Calculations on a single Ru_ad on Ru-substituted Cu(100) (top-layer Ru atomic fraction 0.25) with transition-state theory on RPBE with PBEsol's prefactor (remark: not checked against measurements; the slab's magnetism may be an artefact; the added element's arrangement is assumed; the prefactor is assumed, and may be tenfold off) yield an adatom-surface atom exchange rate per path at 25 °C of 2.5e+06 s⁻¹, an adatom-surface atom exchange rate per path at 100 °C of 4.6e+07 s⁻¹, an adatom-surface atom exchange rate per path at 250 °C of 1.3e+09 s⁻¹ and an adatom-surface atom exchange rate per path at 400 °C of 7.9e+09 s⁻¹.